With r2SCAN+rVV10 with HSE06 band edges, we obtain for ZrSi₂ (001) deposited on ScPtSb (110) (remark: this method failed a lab check: a barrier's change between two metals on one substrate) a Schottky barrier height for electrons of 0.72 eV and a Schottky barrier height for holes of 0.06 eV.

With r2SCAN+rVV10 with HSE06 band edges, we obtain for ML HfSe₂ supported on RuO₂ (110) (remark: this method failed a lab check: a barrier's change between two contacts, against spectra) a Schottky barrier height for electrons of 0.743 eV and a Schottky barrier height for holes of 0.393 eV.